Formula & Space group & Case & Method & Remark & Result \\
\hline
monoclinic hafnia & No. 14 & Ba_Hf-Ba_Hf pair, charge -1, spin 1/2, about C1 symmetry, nucleus: Hf with 8 O at 2.12 to 2.32 Å, 2.32 Å from the atom with the most spin & PBEsol on HSE06 geometries & this charge is never the stable one; the isotropic part lacks core polarization & isotropic ¹⁷⁷Hf hyperfine coupling a -12.9 MHz; axial ¹⁷⁷Hf hyperfine coupling b (A∥ = a + 2b) -0.56 MHz \\
Ga-Zn-O in the amorphous phase (Ga:Zn at. ratio 5:1) & - & Ga atom (bonded to 5 O; 3.70 Å from the defect) at an O vacancy (charge 0; the missing O was bonded to 2 Ga and 1 Zn; nearest metals Ga at 1.6 Å, Ga at 1.6 Å, Zn at 2.3 Å, Ga at 2.9 Å and Ga at 3.2 Å) & HSE06 on r2SCAN geometries & such values missed their lab check; a learned potential made the glass & quadrupole coupling C_Q of ⁷¹Ga 8.8 MHz \\
2H-molybdenum diselenide & No. 194 & Gd_Mo defect & DD-RSH-CAM & - & distance from the Gd atom to its nearest neighbour, Se (charge -3) 2.72 Å; displacement of the Gd atom from the lattice site (charge -3) 0.01 Å \\
interstitial hydrogen in amorphous gallium tin zinc oxide (Ga:Sn:Zn = 1:2:4) & - & mean across sites & DD-PBE0 & a learned potential made the glass; not checked against measurements; leaves out levels buried in the valence band, so may be too shallow & filled Kohn-Sham defect level relative to the conduction band minimum (charge -1, as a hydroxyl beside two trapped electrons) -2.07 eV \\
Si–N bond cleavage in the silicon nitride cluster model Si(OH)₃-NHSi(OH)₃ by F⁻ with NH₄⁺ in aqueous solution & - & explicit solvation by 3 extra waters, 1 molar etchant in preassociated form, associative channel & LC-ωPBE-D3(BJ)/SMD//B3LYP-D4 & this method missed its lab check; the change with temperature is unreliable; ωB97M-V's Si-N barriers are far below those from measured etch rates & log10 of the Eyring rate per bond in s⁻¹ (80 °C, 1 mol/L of preassociated etchant) 5.2 \\
elementary step Co(CO)₃* + * → Co(CO)₂* + CO* on Si-terminated CoSi₂(111) & - & - & harmonic transition-state theory on RPBE//rev-vdW-DF2 & the barrier may be far too high, as the top wasn't joined to the reactant; no saddle, as the path falls straight to the products & log10 of the forward rate constant in s⁻¹ (200 °C) 7.0; log10 of the forward rate constant in s⁻¹ (300 °C) 7.9; log10 of the forward rate constant in s⁻¹ (400 °C) 8.6; log10 of the backward rate constant in s⁻¹ (300 °C, per site at unit coverages) -0.3 \\
gas-phase reaction CoCp2 + SiCl(OSiH3)3 → CoCpCl + Si(OSiH3)3(cyclo[CHCHCHCHCH]) & - & second reactant: a molecular model of a chloride; surface modeled: silica & ωB97X-D3(BJ) & - & reaction entropy at 298 K and 1 bar 11.8 J/(mol K); zero-point contribution to the reaction enthalpy 0.6 kJ/mol \\
In-Ga-O in the amorphous phase (In:Ga at. ratio 1:1) & - & In atom (with a share of the trapped electrons; neighbours O at 2.07, 2.25, 2.27 and 2.30 Å; nearest metal In at 2.75 Å; 1.87 Å from the defect) at an O vacancy with one H 2.5 Å away (charge -1; as H on metal; the missing O was bonded to 3 In; the metals nearest to the vacant site are In at 1.6 Å, In at 1.9 Å, In at 2.2 Å, Ga at 3.2 Å and In at 3.5 Å) & r2SCAN meta-GGA & a learned potential made the glass; metals trap two of the electrons, and in HSE06 such forms are almost never as stable as charge +1 & gain of s electrons in the atom's sphere (relative to the same atom without the defect) 0.10 \\
Mo Σ5 (001) twist GB (bcc) with Y & - & one impurity atom per 0.99 nm² & r2SCAN meta-GGA & not checked against measurements & free-surface segregation energy from a substitutional site in bulk Mo (negative if bound) (solute at its most stable site on either fracture surface) -3.62 eV \\
a bilayer of PtSSe (Se-Pt-S from the bottom) on ZrS2 with its upper layer shifted 7/12 of the cell's long diagonal from AbC CaB stacking & - & sites lettered from the bottom, anions in capitals, strained to a common lattice, AbC AbC is at 1/3 & r2SCAN+rVV10 & not checked against measurements & energy relative to AbC AbC stacking 22.00 meV per unit cell; interlayer spacing between the facing atomic planes 3.186 Å; electrostatic potential step (vacuum above minus below) -652.7 mV \\
divanadium nitride (V₂N) & No. 162 & vacancy-mediated migration of Sb, V-site substitutional–vacancy pair, vacancy also on the V site & r2SCAN meta-GGA & - & Bader charge of Sb (at the transition state) -0.04 e; magnetic moment of Sb (at the transition state) 0 μB; relaxation volume (at the transition state) 8.7 Å³; shortest Sb-N distance (at the transition state) 2.24 Å; shortest Sb-V distance (at the transition state) 2.73 Å \\
zinc-blende InP & F-43m & C on P's site next to S on P's site, charge 0, atom: S with 4 In at 2.63 to 2.75 Å, part of the defect & r2SCAN ΔSCF & such values missed their lab check, which had only other elements; one k-point can split like atoms by about 0.3 eV & core-level S 2p binding-energy shift (relative to S on P's site at charge +1) -0.33 eV; initial-state part of the S 2p shift (relative to S on P's site at charge +1) -0.33 eV; final-state (screening) part of the S 2p shift (relative to S on P's site at charge +1) 0.00 eV \\
a 4-layer stack of MoS2 in AbA BcB AbA BcB stacking & - & sites lettered from the bottom, anions in capitals & rev-vdW-DF2 & not checked against measurements; this method probably binds layers somewhat too strongly & interlayer binding energy (per interface) 22.65 meV/Å² \\
acetylacetone (enol) adsorbed on bare zinc-blende ZnS(110) & - & adsorbed without dissociation, 0.82/nm² & r2SCAN+rVV10 & - & shortest bond from adsorbate O to surface Zn 2.13 Å; largest change in O-H bond length on adsorption -0.020 Å; largest change in C-O bond length on adsorption 0.015 Å; largest change in C-C bond length on adsorption -0.011 Å \\
prereaction complex for gas-phase formation of WO(PH₂)Cl₃ and HCl from WOCl₄ and PH₃ by protonolysis & - & singlet spin state & ωB97M-V//ωB97X-D3(BJ) & not checked against measurements & enthalpy at 298 K relative to the separated reactants -40.3 kJ/mol \\
arsenic dangling bond with three Ga neighbours plus an added Cl atom, near the interface of a HfO₂ on GaAs(110) stack & - & d = 1.1 Å from interface 2 into GaAs, lower GaAs(110)/HfO₂ interface & r2SCAN meta-GGA & one site in one model; one charge is only metastable; a lower structure may be missing; the passivant also bonds to other atoms; the passivant doesn't stay bonded at the defect; the defect moves or rebonds away from this site; a nearby site is lower; a lower state of another sort isn't counted; its depth differs with its charge; the same calculation in HSE06 missed its lab check & transition level above valence band of GaAs (0/-1) -0.54 eV \\
3C-silicon carbide & No. 216 & Al_Si defect, total magnetization (μB): 1 for q = 0, 0 for q = -1 & DD-r2SCAN & such values missed their lab check & effective phonon energy (charge 0, along the 0/-1 configuration coordinate) 50 meV; relaxation energy (charge -1, from the geometry of charge 0) 0.33 eV; Huang Rhys factor (charge -1, from the geometry of charge 0) 4.2; effective phonon energy (charge -1, along the 0/-1 configuration coordinate) 72 meV; emission width at 0 K (electron capture at charge 0) 0.43 eV \\
(Ga, V):ZrO₂, antipolar orthorhombic Pbca, Ga/(all cations) = 6.25%, V/(all cations) = 6.25% & - & fully relaxed, single Zr₂₈Ga₂V₂O₆₄ SQS & HSE06 on r2SCAN+rVV10 geometries & not checked against measurements & energy relative to the monoclinic phase 92.8 meV per formula unit \\
InF3(01-12) & - & ligand transfer F* + SiHCl(CH3)2 → H* + SiFCl(CH3)2, which hands H to a top In atom (originally bonded to 6 F), 1.17 nm² cell & HSE06-D3(BJ)//r2SCAN+rVV10 & r2SCAN+rVV10 missed its lab check on barriers; other bonds change too & activation barrier (from an intermediate) 0.29 eV; transition-state energy (relative to the separated reactants) -0.28 eV; reverse barrier (from the adsorbed products) 0.77 eV; overall barrier (largest rise from any state to a later one, desorption included) 0.87 eV \\
O-deficient site (V_O) with 2 H added, close to the a-SiO₂/a-InGaZnO₄ interface & - & d_int = 3.1 Å (in a-InGaZnO₄, from interface #2) & r2SCAN meta-GGA & one site in one model; shallow levels aren't counted; the passivant doesn't stay bonded at the defect & stable charge with the Fermi level at the VBM of amorphous InGaZnO4 4 e; stable charge with the Fermi level at the CBM of amorphous InGaZnO4 2 e \\
osmium monosilicide (OsSi) & No. 221 & unsupported (110) film with a thickness of 2.91 nm, made, 14-atomic-layer-thick film & PBEsol on rescaled r2SCAN geometries & not checked against measurements & excess energy over the bulk crystal (0 K) 0.113 eV/atom; excess energy per nominal surface area (0 K) 2.07 J/m² \\
HfO₂, tetragonal, S.G. P42/nmc, cation sites 3.12% Sr and 6.25% Nb & - & fully relaxed, single Hf₂₉Nb₂SrO₆₄ SQS & r2SCAN+rVV10 & this method missed its lab check; the tetragonal cell is distorted, and is tetragonal only on average & mean static permittivity (at fixed strain) 29.0; lowest principal static permittivity (at fixed strain) 22.6; middle principal static permittivity (at fixed strain) 30.6; highest principal static permittivity (at fixed strain) 33.8 \\
In-Ga-O in the amorphous phase (In:Ga at. ratio 1:2) & - & O atom (bonded to 1 In and 3 Ga; 3.41 Å from the defect) at interstitial H (charge +1; as a hydroxyl; nearest metals Ga at 2.4 Å, Ga at 2.4 Å, Ga at 3.0 Å, Ga at 3.1 Å and In at 3.4 Å) & r2SCAN meta-GGA & not checked against measurements; a learned potential made the glass; without the cell's charged background, about 0.2 eV higher per unit of positive charge; with the core hole its sign may differ & initial-state O 1s binding-energy shift (relative to its element's mean in the defect-free film) 0.92 eV; initial-state O 1s binding-energy shift (relative to the same atom without the defect) 0.19 eV \\
tantalum trialuminide (TaAl₃) & No. 139 & D0₂₂, [001] uniaxial compression, all other stress components zero & r2SCAN meta-GGA & - & transverse strain (perpendicular to the load and to [100], at 0.8% compressive strain) 0.1 %; transverse strain (perpendicular to the load and to [100], at 2% compressive strain) 0.3 %; transverse strain (perpendicular to the load and to [100], at 4% compressive strain) 0.7 %; transverse strain (perpendicular to the load and to [100], at 6% compressive strain) 1.2 %; transverse strain (perpendicular to the load and to [100], at 8% compressive strain) 1.8 %; transverse strain (perpendicular to the load and to [100], at 10% compressive strain) 2.5 % \\
α-quartz SiO₂(0001) with 9.7 geminal silanols per nm² plus 5.6 HCl per nm² & - & one impact of a neutral 25 eV Ar atom, incident along the normal, on a line that passes 1.41 Å from Cl 2.6 Å above the top and 1.92 Å from H 2.7 Å above the top, slab at 0 K & r2SCAN molecular dynamics & the total energy wasn't well conserved; one trajectory, not a mean & greatest recoil energy of any of the slab's Si atoms 0.76 eV; greatest recoil energy of any of the slab's O atoms 2.29 eV; greatest recoil energy of any of the slab's H atoms 0.55 eV; greatest recoil energy of any of the slab's Cl atoms 7.68 eV \\
β-gallium(III) oxide & - & Ir_Ga defect, charge 0, on the Ga site with 6 O at 1.94 to 2.07 Å, atom: Ga with 6 O at 1.93 to 2.06 Å, 3.1 Å from the defect & HSE06 ΔSCF on r2SCAN geometries & such values missed their lab check, which had only other elements & core-level Ga 2p binding-energy shift (relative to the same site in the perfect crystal) -0.13 eV; core-level Ga 2p binding-energy shift (relative to the mean over Ga's sites in the perfect crystal) -0.17 eV \\
wurtzite gallium(III) nitride & No. 186 & P_N-B_Ga pair, charge 0, Cs symmetry, local vibrational mode: the 3rd highest of 7, mostly of atoms other than the defect's B, in a phonon gap & r2SCAN meta-GGA & its lab check passed, but had no case like this & harmonic wavenumber 469 cm-1; harmonic wavenumber (¹⁰B in place of ¹¹B at the defect's B) 470 cm-1 \\
supported Zn_6 cluster on a single layer of MoTe₂ & - & lowest total energy among the structures sampled, no cluster-surface reaction & HSE06+D3(BJ)//r2SCAN+rVV10 & the same calculation in r2SCAN+rVV10 missed its lab check; a larger cell may hold a lower, longer shape & binding energy per atom against isolated adatoms (positive if bound) 0.12 eV; binding energy per atom against free atoms (positive if bound) 0.59 eV; energy to split into adsorbed clusters of 4 and 2 atoms 0.48 eV \\
In₂O₃ in the amorphous state & - & O atom (bonded to 4 In; to 3 In without the defect; 2.87 Å from the defect) at an O vacancy holding one H (charge -1; as H on metal; the missing O was bonded to 4 In; nearest metals In at 1.9 Å, In at 2.2 Å, In at 2.4 Å, In at 2.4 Å and In at 3.4 Å) & HSE06 on r2SCAN geometries & such values missed their lab check; a learned potential made the glass; it may ionize in a larger cell; metals trap two of the electrons, and in HSE06 such forms are almost never as stable as charge +1; includes a lasting rearrangement of the glass & quadrupole coupling C_Q of ¹⁷O 5.07 MHz \\
reaction Ir(C2H4)2(acac)* → Ir(C2H4)2* + acac* on Ir(211) precovered with 7.7 NH per nm² & - & 1.82 nm² cell, acac: acetylacetonate & RPBE//rev-vdW-DF2 & the barrier may be far too high, as the path may not begin at the reactant's lowest pose; DFT didn't follow the whole path; the reactant is unbound in this method, so this means little & activation barrier from the adsorbed reactant 2.31 eV \\
S diffusion in bulk Cu & - & - & rev-vdW-DF2 & the same calculation in r2SCAN missed its lab check & migration barrier of the pair of substitutional S and a vacancy on Cu sites 0.69 eV \\
cleavage of SiH₂Cl₂* into SiH₂Cl* and Cl* on CsCl-structured RuSi(110) with Ru/Si termination and 14.4 preadsorbed Si per nm² & - & supercell area of 0.97 nm² & r2SCAN+rVV10//rev-vdW-DF2 & not checked against measurements; the surface itself rearranges & reaction energy (each species adsorbed separately) -0.36 eV \\